- trigonal ordered CdSe0.5Te0.5 in #156: HSE06@PBE calculated smallest direct gap 0.877 eV
- C6H8Al2O4 in P-1, at 4.5 GPa: HSE06+D3(BJ) calculated smallest direct gap 4.164 eV
- monoclinic SbO2IF8 in #14, at a pressure of 8 GPa: HSE06+D3(BJ) calculated smallest direct gap 4.974 eV
- hexagonal Mg4Nb2S9 in #176: DFT (r2SCAN) calculated smallest direct gap 1.885 eV
- trigonal MgBeCd2Te4 in #156, lattice parameters set to MgBeZn2Te4 values: DFT (r2SCAN) calculated smallest direct gap 2.023 eV
- tetragonal scheelite BiVO4 in I41/a, -3% uniaxial strain along [001]: hybrid DFT (HSE06) calculated smallest direct gap 3.425 eV, hole mass (harmonic mean over directions) 1.025 m_e, energy relative to the unstrained cell 4.781 meV/atom, uniaxial stress, positive in tension -4.055 GPa
- KInS2 in Pna21, -1% biaxial strain in the (100) plane: revPBE0 calculated smallest direct gap 3.983 eV
- orthorhombic ordered In0.75Al0.25As0.5Sb0.5 in #25: hybrid DFT (HSE06) calculated smallest direct gap 0.556 eV